| compound | case | theory | remark | out-of-plane polarization at the film center normalized to the bulk value [%] |
|---|---|---|---|---|
| PbZr0.5Ti0.5O3(001) thin-film capacitor (polar tetragonal P4mm phase) with TiN(001) electrodes at zero bias (short circuit) | 17 cation planes thick, ending in PbO, ordered alloy, rock-salt TiN strained to fit the film, abrupt single-domain model | r2SCAN+rVV10 | not checked against measurements; the electrode is strained by up to 5.5%; a band edge is near the Fermi level in r2SCAN+rVV10, so carriers may spill into the film | 105 |